DFT results

- ZrTiNi2Ge2 [Pmn21]: SevenNet-0 (machine-learned potential) bulk modulus 152 GPa